DFT results

Sn₂Te₃ in R3̄m, rhombohedral; r2SCAN+rVV10+SOC; N(E) within ~0.2 eV of EF: 0.471 states/eV per atom
MgZrCo₂ (110) in Fm3̄m, cubic, 4.3 Å film; PBEsol; N(E) within ~0.2 eV of EF: 0.956 states/eV per atom
Mg₄Sc₅Rh (101) in P4/mmm, tetragonal, 9.6 Å film; MGGAC (remark: doubtful); N(E) within ~0.2 eV of EF: 1.033 states/eV per atom
TiCo2Sn in P4/mmm, (110) surface, 4.3 Å film; LDA (remark: doubtful); N(E) within ~0.2 eV of EF: 0.807 states/eV per atom
Ta₃Ru₂Al (110) in P4/mmm, tetragonal, 8.4 Å film; r2SCAN+SOC; N(E) within ~0.2 eV of EF: 0.552 states/eV per atom
La₆GeTe₃S₂ (010) in C2/m, monoclinic, 12.9 Å film; PBEsol; N(E) within ~0.2 eV of EF: 0.539 states/eV per atom
Y₂IrNi (010) in Amm2, orthorhombic, 7.7 Å film; HSE12s; N(E) within ~0.2 eV of EF: 0.470 states/eV per atom
Ca3PdCu in P21/m, (010) surface, 8.3 Å film; r2SCAN+SOC; N(E) within ~0.2 eV of EF: 0.548 states/eV per atom
La₄CuZn (110) in P4/mmm, tetragonal, 10.5 Å film; r2SCAN; N(E) within ~0.2 eV of EF: 1.183 states/eV per atom
Fe₃PdNi₆ (001) in P2₁/m, monoclinic, 8.2 Å film; HSE06; N(E) within ~0.2 eV of EF: 0.239 states/eV per atom; spin polarisation in the vicinity of the Fermi level: 2.34 %; highest spin magnetic moment among all atomic sites: 3.394 μB
CoPd₃ (100) in I4/mmm, tetragonal, 3.8 Å film; HSE06; N(E) within ~0.2 eV of EF: 0.278 states/eV per atom; spin polarisation in the vicinity of the Fermi level: 1.74 %; highest spin magnetic moment among all atomic sites: 2.591 μB
Ti₂TaNbC₃ (112̄0) in R3m, rhombohedral, 4.6 Å film; BLYP; N(E) within ~0.2 eV of EF: 0.754 states/eV per atom
PtAl₄Ge (101) in P4/mmm, tetragonal, 3.4 Å film; LDA; N(E) within ~0.2 eV of EF: 0.289 states/eV per atom
BaIr₂BAs (100) in I4mm, tetragonal, 9.9 Å film; PBEsol; N(E) within ~0.2 eV of EF: 0.419 states/eV per atom
Ta₂Nb₅ in R3̄m, rhombohedral; vdW-DF3-opt2; N(E) within ~0.2 eV of EF: 1.436 states/eV per atom
CaPdNiP₂ in I4̄m2, tetragonal; MS-B86bl; N(E) within ~0.2 eV of EF: 0.421 states/eV per atom
LaY2Cu in P4/mmm, (110) surface, 9.9 Å film; vdW-DF-C09; N(E) within ~0.2 eV of EF: 1.233 states/eV per atom
Cu₇Al₆ (101̄1) in R3̄m, rhombohedral, 12.4 Å film; SOGGA; N(E) within ~0.2 eV of EF: 0.286 states/eV per atom
Sr₃Al₂SnGe in Imm2, orthorhombic; v2-sregTM; N(E) within ~0.2 eV of EF: 0.290 states/eV per atom
V2ZnN in R-3m; HSE06; N(E) within ~0.2 eV of EF: 0.400 states/eV per atom; Fermi velocity averaged over the Fermi surface: 4.591 10⁵ m/s
MnCoPt₂Ni₂ (001) in P2/m, monoclinic, 19.0 Å film; r2SCAN; N(E) within ~0.2 eV of EF: 0.606 states/eV per atom; spin polarisation in the vicinity of the Fermi level: -41.62 %; highest spin magnetic moment among all atomic sites: 3.816 μB
MnAl₂Ge, (001) film, about 8 Å thick (on the ordered crystal's own axes); PBEsol; N(E) within ~0.2 eV of EF: 0.473 states/eV per atom; highest spin magnetic moment among all atomic sites: 0.297 μB
Pt (110) in I4/mmm, tetragonal, 21.3 Å film; WC; N(E) within ~0.2 eV of EF: 1.200 states/eV per atom
FePdAl2 in P4/mmm; PBEsol+SOC; N(E) within ~0.2 eV of EF: 0.296 states/eV per atom